{"compound": "Bi6O6TeBr4", "space_group": "No. 139", "method": "HSE", "volume [Å³/atom]": 22}
{"compound": "post-titanite CaGe2O5(010)", "method": "r²SCAN", "surface energy [J/m2]": 1.4}
{"compound": "Pd3S4", "space_group": "No. 227", "method": "r²SCAN", "energy of formation [eV/atom]": -0.3}
{"compound": "HgBr2 (mercury dibromide)", "space_group": "No. 205", "observed": "HgBr2 (Cmc21): formation enthalpy = -40.5 kcal/mol (298 K)", "method": "r²SCAN+rVV10", "energy of formation [eV/atom]": -0.4}
{"compound": "MoRe2N(0001)", "space_group": "No. 187", "method": "r²SCAN", "surface energy [J/m2]": 1.6}
{"compound": "Pt3TeSe3", "space_group": "No. 160", "system": "spin-orbit: if heavy", "method": "Ziman's formula (on r²SCAN's electron-phonon coupling, with PBEsol's spin-orbit correction)", "rise of the phonon-limited resistivity with temperature at 300 K in r2SCAN, with any correction for spin-orbit coupling [% per K]": 0.351}
{"compound": "AlNbO3", "space_group": "No. 31", "method": "fully quasi-harmonic phonons in HSE06 (with r²SCAN's k-mesh correction)", "mean linear thermal expansion at 300 K in the full quasi-harmonic approximation by HSE06 [10⁻⁶/K]": 2.7}
{"compound": "NiZnAl10Ge2", "space_group": "No. 107", "method": "GGA-PBEsol", "density [g/cm³]": 4.04, "energy above competing phases [meV/atom]": 67, "states at Fermi level [per eV per atom]": 0.35}
{"compound": "Ca6Sn2NF", "space_group": "Fm-3m", "method": "r²SCAN", "density [g/cm³]": 3.63, "energy above competing phases [meV/atom]": -46, "cohesive energy [eV/atom]": 3.91}
{"compound": "kagome Fe3Sn2", "method": "r²SCAN", "density [g/cm³]": 8.19, "energy above competing phases [meV/atom]": 70, "cohesive energy [eV/atom]": 4.03, "states at Fermi level [per eV per atom]": 0.53}
{"compound": "BeH2 (beryllium dihydride)", "space_group": "No. 64", "method": "rev-vdW-DF2", "net moment [μB/atom]": 0.0}
{"compound": "Cs2PbSnBi2", "space_group": "No. 19", "method": "HSE", "calculated band gap [eV]": 1.4}